Calculated properties

evGW0@r2SCAN run on Zn4S2SeTe (Pm) finished: calculated lowest direct bandgap = 2.060 eV
HSE06 run on NiO2Y (P4/mmm, tetragonal), same cell size and shape as LaNiO2 finished: calculated electronic band gap = 0.0 eV
rev-vdW-DF2 run on ordered Sn0.5Ge0.5Se2 (C2/m, monoclinic) finished: reflectivity at 589 nm = 36.18 %, real part of the complex refractive index at 589 nm = 3.705, extinction coefficient κ (λ = 589 nm) = 1.042, real part of the complex refractive index at 193 nm = 0.985, extinction coefficient κ (λ = 193 nm) = 2.373
PBEsol run on Co2GeSiSr (I4mm, tetragonal) (remark: without LO-TO splitting) finished: highest Γ-point phonon frequency = 396 cm^-1
PBEsol run on Co2Cu3Pd2 (Imm2, orthorhombic) finished: maximum first-shell bond length around palladium = 2.617 angstrom
HSE06 run on Sr2Ta2O7 (Cmc21) finished: calculated lowest direct bandgap = 4.403 eV [experiment: Sr2Ta2O7 (Cmcm): band gap 4.6 eV (powder)]
r²SCAN run on Hf6SnBi2 (P-62m) finished: volumetric mass density = 13.01 g/cm^3, average nearest-neighbor distance ⟨d_NN⟩ = 2.903 angstrom, lattice parameter along the a axis = 7.651 angstrom, lattice parameter c = 4.047 angstrom, Hf-site bond distance averaged over the first neighbor shell = 3.131 angstrom
mBEEF run on SrCaMgPAs (Cmc21), +3.6% biaxial strain in the (100) plane, other dimensions held finished: hole effective mass (harmonic mean over directions) = 0.536 m0, average in-plane normal stress (+ tensile, − compressive) = 3.401 GPa
r²SCAN run on As6B4GaIn (Cm, monoclinic), uniaxial strain ε = -3% along [001] finished: volume per atom = 17 Å³ per atom
HSE06 run on MgNi5Sn (P4/mmm, tetragonal) finished: calculated electronic band gap = 0.0 eV
HISS run on Mo3C (Pnma) finished: mean density of states in a window of roughly ±0.4 eV centred on E_F = 0.356 states/eV per atom
r2SCAN+SOC run on Hf4Pd5In (P4/mmm) finished: enthalpy of formation = -0.6 eV atom⁻¹